## BaMoO3 (100) (Pm-3m) with a LaBi (100) (Fm-3m) overlayer
r2SCAN+rVV10 results
ideal work of separation (W_sep): 1.29 J m⁻²
minimum atom–atom distance between film and substrate: 2.51 angstrom
Φ(film) − Φ(substrate): 0.479 eV

## MgS (100) (Fm-3m)/YFeO3 (100) (Pnma) heterointerface
r2SCAN+rVV10 with HSE06 band edges results
barrier height for holes going from the film to the substrate: 1.11 eV
barrier height for electrons going from the substrate to the film: 1.31 eV

## Mg3MoO6(01-12) slab (R-3)
r2SCAN results
E_vac − E_VBM (semilocal DFT): 6.18 eV
semilocal EA: 3.37 eV

## BaMoO4 (101) (I4_1/a) with a SrAg5 (10-10) (P6/mmm) overlayer
r2SCAN+rVV10 results
minimum atom–atom distance between film and substrate: 2.50 angstrom
dipole-induced potential shift at the interface: 1.67 eV

## KCl (100) (Fm-3m) with a PtS2 (0001) (P-3m1) overlayer
r2SCAN+rVV10 results
ideal work of separation (W_sep): 0.243 J m⁻²
minimum atom–atom distance between film and substrate: 3.46 angstrom
dipole-induced potential shift at the interface: 0.319 eV

## Cr2AlC (0001) (P6_3/mmc) with a Ca (111) (Fm-3m) overlayer
r2SCAN+rVV10 results
ideal work of separation (W_sep): 2.37 J m⁻²
minimum atom–atom distance between film and substrate: 2.83 angstrom
Φ(film) − Φ(substrate): -1.52 eV

## BN (110) (F-43m) with a CaIn2P2 (0001) (P6_3/mmc) overlayer
r2SCAN+rVV10 results
ideal work of separation (W_sep): 1.02 J m⁻²
minimum atom–atom distance between film and substrate: 2.36 angstrom
dipole-induced potential shift at the interface: -0.0467 eV

## Al3Zr deposited on amorphous ZrO2
r2SCAN results
remark: a learned potential made the glass; this method failed a lab check: effective work function on HfO₂
effective work function: 3.73 eV

## Pmn21 AgCu2PS4(010) on I-42d CuGaS2(101), fit 2
r2SCAN+rVV10 with HSE06 band edges results
barrier height for holes going from the film to the substrate: -0.545 eV
barrier height for electrons going from the substrate to the film: -0.235 eV

## NbSe2 (0001) (P6_3/mmc)/CaZn2As2 (0001) (P-3m1)
r2SCAN+rVV10 with HSE06 band edges results
remark: this method failed a lab check: a barrier's change between two metals on one substrate
Ec − EF at the interface: 1.36 eV
EF − Ev at the interface: -0.147 eV

## SrAl2S4 (Cccm)
r2SCAN+rVV10 results
bulk modulus B0: 43 GPa

## FeAs2 (010) (Pnnm)/In2Si2O7 (110) (C2/m) heterointerface
r2SCAN+rVV10 with HSE06 band edges results
barrier height for holes going from the film to the substrate: 2.70 eV
barrier height for electrons going from the substrate to the film: -0.757 eV

## CaO3 (Aea2)
r2SCAN+rVV10 results
E_f: -1.60 eV/atom

## Fm-3m Cu(111) on R-3 BiI3(0001)
r2SCAN+rVV10 with HSE06 band edges results
remark: this method failed a lab check: a barrier's change between two metals on one substrate
Ec − EF at the interface: -0.406 eV
EF − Ev at the interface: 2.41 eV

## Ca3AsN (110) (Pnma) with a TlInS2 (0001) (P6_3/mmc) overlayer
r2SCAN+rVV10 results
ideal work of separation (W_sep): 1.25 J m⁻²
minimum atom–atom distance between film and substrate: 2.46 angstrom
dipole-induced potential shift at the interface: 0.832 eV

## P63/mmc Cr2AlC(0001) on F-43m ZnS(110), fit 3
r2SCAN+rVV10 results
remark: this method failed a lab check: work of separation
ideal work of separation (W_sep): 2.38 J m⁻²

## In3Bi deposited on amorphous SiO2
r2SCAN results
remark: a learned potential made the glass
effective work function: 4.05 eV
vacuum WF of the gate electrode with the dielectric removed: 4.04 eV
unrelaxed W_sep: 0.069 J m⁻²

## CoSi (100) (P2_13) with a HfSiS (001) (P4/nmm) overlayer
r2SCAN+rVV10 results
ideal work of separation (W_sep): 0.860 J m⁻²
minimum atom–atom distance between film and substrate: 2.19 angstrom
Φ(film) − Φ(substrate): 0.0892 eV

## RuAl2 (001) (Fddd)/GaS (0001) (P6_3/mmc) heterointerface
r2SCAN+rVV10 with HSE06 band edges results
barrier height for holes going from the film to the substrate: 1.87 eV
barrier height for electrons going from the substrate to the film: 0.185 eV

## Pt(001) on SrO-ended SrTiO3(001) (cubic perovskite structure)
r2SCAN+rVV10 results
interfacial spacing d: 2.43 angstrom

## LaSn3 (111) (Pm-3m) with a Sn (101) (I4_1/amd) overlayer
r2SCAN+rVV10 results
ideal work of separation (W_sep): 1.17 J m⁻²
minimum atom–atom distance between film and substrate: 3.03 angstrom
Φ(film) − Φ(substrate): 0.370 eV

## Ti3SiC2 on GaP(110)
r2SCAN with HSE06 band edges results
remark: this method failed a lab check: a barrier's change between two contacts on one III–V crystal; this method failed a lab check: a barrier's change between two nitrides or other such compounds on Si or Ge
Ec − EF at the interface: 0.948 eV
EF − Ev at the interface: 1.29 eV

## MnSe (100) (Fm-3m) with a SrAl4O7 (110) (C2/c) overlayer
r2SCAN+rVV10 results
ideal work of separation (W_sep): 1.35 J m⁻²
minimum atom–atom distance between film and substrate: 1.96 angstrom
dipole-induced potential shift at the interface: -1.20 eV

## A-type sesquioxide-type La2O3 (0001) with an AgMg (110) overlayer
r2SCAN+rVV10 results
interfacial spacing d: 2.19 angstrom